{"compound": "HgBS", "space_group": "No. 164", "method": "r2SCAN+rVV10", "plasma frequency along the b axis [eV]": 1.83, "Drude plasma frequency for E ∥ c [eV]": 0.33, "largest principal plasma frequency [eV]": 1.83}
{"compound": "ScTe3", "space_group": "No. 63", "method": "r2SCAN+rVV10", "plasma frequency along the b axis [eV]": 0.58, "Drude plasma frequency for E ∥ c [eV]": 7.69, "largest principal plasma frequency [eV]": 7.69}
{"compound": "BiTe2S", "space_group": "Cmcm", "method": "r2SCAN+rVV10", "plasma frequency along the b axis [eV]": 0.68, "Drude plasma frequency for E ∥ c [eV]": 7.58, "largest principal plasma frequency [eV]": 7.58}
{"compound": "Zr4LiS7", "space_group": "No. 160", "method": "r2SCAN+rVV10", "plasma frequency along the b axis [eV]": 3.90, "Drude plasma frequency for E ∥ c [eV]": 0.06, "largest principal plasma frequency [eV]": 3.90}